{"compound": "trigonal GeInSbSe", "space_group": "P3m1, #156", "method": "r2SCAN+rVV10", "hole effective mass (harmonic mean over directions) [mₑ]": 0.189}